## H-covered Si(001)-2×1, strained by −3.0% in its plane, neutral S atom on Si's site, 2.22 nm² cell
rev-vdW-DF2//r2SCAN+rVV10 results
remark: r2SCAN+rVV10 missed its lab check; a carrier lies partly on the slab's underside; includes a rearrangement of the surface; the dopant has lost some of that site's bonds
segregation energy from the ninth atomic layer to the fourth atomic layer (between the dimer rows) (negative if favourable): -0.14 eV